Calculated properties

Calculations on H_i in amorphous InGaZnO4 generated with a cooling rate of 270 K/ps (sample #1 (168 atoms), Fermi level at the CBM, relative to ½H2) with HSE06 (relaxed in HSE06) (remark: a learned potential made the glass; the activation energy is too high, to judge by measurements) yield an E_f + E_m (lowest formation energy, long-range migration barrier), q = +1 of 0.53 eV.